Q: What does HSE06 give for AlTi (Pnma) (remark: doubtful: it includes the strain energy of another functional's geometry)?
A: The ΔE relative to P4/mmm is 26.22 meV per atom.

Task: estimate the LDA result for ordered Mg₀.₅Zn₀.₅O (R3̄m) (remark: doubtful: it includes the strain energy of another functional's geometry).
Answer: ΔE relative to P4/mmm 5.47 meV per atom